DFT results

solid Mo2(O2CCF3)4, molecular crystal, space group P-1, 1 formula unit per primitive cell by rev-vdW-DF2 -> density 2.676 g/cm³, lowest optical phonon wavenumber at Γ 38 cm-1
tetragonal indium (#139), body-centred tetragonal structure, in tension along [110], other stresses relaxed by DFT-r2SCAN (remark: in r2SCAN the structure is unstable, or nearly so, even before it's strained; so low a stress is rough, and there may be a later peak; past the peak, where the crystal may have given way) -> true tensile stress (at 2.8% tensile strain) 0.23 GPa
gas-phase reaction between NbI5 and SiH3 yielding NbI4 and SiH3I by abstraction by ωB97M-V//ωB97X-D3(BJ) (remark: this method missed its lab check on transition metals' reaction enthalpies) -> reaction enthalpy at 298 K -215.0 kJ/mol, Gibbs energy of reaction at 100 °C and 1 bar -220.4 kJ/mol, Gibbs energy of reaction at 200 °C and 1 bar -221.9 kJ/mol, Gibbs energy of reaction at 300 °C and 1 bar -223.5 kJ/mol, Gibbs energy of reaction at 400 °C and 1 bar -225.0 kJ/mol
cyclo[CH2CH2CH2CH2CHCH]* → cyclo[CH2CH2CH2CHCHCH]* + H* on the Al-terminated (100) surface of RuAl by r2SCAN+rVV10//rev-vdW-DF2 (remark: the same calculation in rev-vdW-DF2 missed its lab check) -> activation barrier from the adsorbed reactant 0.83 eV, energy of the transition state relative to the gas-phase reactant 0.15 eV
β-Ga2O3 (C2/m), interstitial N, net spin 1 μB at charge 0 and 0 μB at charge -1, in a metastable form at charge 0 by DFT-HSE06 -> mass-weighted displacement ΔQ between the charge states (0/-1) 2.70 amu^½ Å, largest displacement of an atom between the charge states (0/-1) 0.21 Å
reaction NbCl3(g) + e⁻ → NbCl2⁺(g) + Cl⁻(g) + e⁻ by CCSD(T)//ωB97X-D3(BJ) (remark: not checked against measurements) -> thermochemical threshold energy at 0 K 8.86 eV
amorphous In-Zn-O with In:Zn = 5:1, In atom (neighbours O at 2.05, 2.07, 2.09 and 2.11 Å; H at 1.93 Å; nearest metal Zn at 3.11 Å; 1.93 Å from the defect) at interstitial H (charge -1; as H on metal; nearest metals In at 1.9 Å, In at 2.3 Å, Zn at 2.6 Å, Zn at 2.9 Å and In at 3.2 Å) by r2SCAN ΔSCF (remark: not checked against measurements; a learned potential made the glass; usually not the lowest form at this charge; without the cell's charged background, about 0.2 eV higher per unit of positive charge) -> core-level In 3d binding-energy shift (relative to its element's mean in the defect-free film) -0.77 eV
appearance of Br⁺ from gaseous SiBr2I2 under electron impact (co-products: SiBrI2 + 2 e⁻) by r2SCAN-D4//ωB97X-D3(BJ) (remark: not checked against measurements) -> thermochemical threshold energy at 0 K 15.33 eV
the gas-phase reaction BH2N(CH3)2 → BN(CH3)2 + H2 by ωB97M-V//PBE0-D3(BJ) (remark: not checked against measurements) -> reaction enthalpy at 298 K 302.8 kJ/mol
an isolated pair of neutral Ga and Y atoms, lowest electronic state found, relative to the separate atoms by scalar-relativistic ωB97M-V (remark: not checked against measurements) -> interaction energy (0.3 Å apart) 7800.1 eV, interaction energy (0.35 Å apart) 5245.8 eV, interaction energy (0.4 Å apart) 3657.4 eV, interaction energy (0.45 Å apart) 2603.9 eV, interaction energy (0.5 Å apart) 1912.3 eV, interaction energy (0.6 Å apart) 1065.5 eV
cubic germanium (#227), in tension along [100], other stresses relaxed by DFT-PBEsol -> true tensile stress (at 15% tensile strain) 12.2 GPa, true tensile stress (at 17.5% tensile strain) 13.5 GPa, true tensile stress (at 20% tensile strain) 14.5 GPa, true tensile stress (at 22.5% tensile strain) 15.3 GPa, true tensile stress (at 23.7% tensile strain) 15.4 GPa, true tensile stress (at 25% tensile strain) 15.3 GPa
wurtzite indium nitride (#186), hydrogen interstitial, charge +1, no free-carrier scattering, averaged over directions by r2SCAN + T-matrix and Boltzmann transport (remark: this method missed its lab check on dopants that give free carriers; the defect's scattering is probably a little low; rough, as an atom is too loosely held to be harmonic) -> threshold defect concentration (lowering the lattice thermal conductivity at 300 K by 10%) 9.1e+18 cm⁻³, threshold defect concentration (lowering the lattice thermal conductivity at 300 K by 50%) 1.3e+20 cm⁻³
adsorbate-free Ru(0001), C atom (in C9H15Pt; bonded to 2 H and C, and to Ru of the surface) of the adsorbed product of the step Pt(MeCp)Me3 → C9H15Pt* + H* (Pt(MeCp)Me3 dissociates at a C-H bond of the ring's methyl), coverage 0.99 per nm² by RPBE ΔSCF on r2SCAN+rVV10 geometries (remark: not checked against measurements; the product may have lower forms) -> core-level C 1s binding-energy shift (relative to C bonded to 3 H and C in gaseous Pt(MeCp)Me3, after adding the adsorbate-free surface's work function) -2.13 eV
CH adsorbed on Rh(111) precovered with 23.8 B per nm², 1.01 nm² cell by RPBE//rev-vdW-DF2 (remark: the same calculation in rev-vdW-DF2 missed its lab check on clean surfaces; the surface itself rearranges; the layer rearranges into a lower form than its reference) -> formation energy (against CH4(g) and H2(g)) 0.76 eV, change in adsorption energy from the clean surface (positive if weaker) -0.26 eV
InGaZnO4 in the amorphous state, O atom (bonded to 1 In and 2 Zn; to 1 In and 3 Zn without the defect; 3.24 Å from the defect) at an O vacancy (charge +2; the missing O was bonded to 2 Ga and 1 Zn; nearest metals Zn at 1.6 Å, Ga at 2.3 Å, Ga at 2.3 Å, Ga at 2.6 Å and Ga at 3.2 Å) by LAK on r2SCAN geometries (remark: such values missed their lab check; a learned potential made the glass) -> quadrupole coupling C_Q of ¹⁷O 4.20 MHz
aqueous cleavage of the Si-O bond of SiF2-O in the ring SiF2O(SiH2O)4 (a cluster model of SiO2) by F⁻, 3 further explicit waters, etchant at 1 mol/L, associative path by r2SCAN-D4/SMD//B3LYP-D4 (remark: this method missed its lab check) -> Gibbs energy of the product complex relative to the separated reactants (25 °C) -9.5 kJ/mol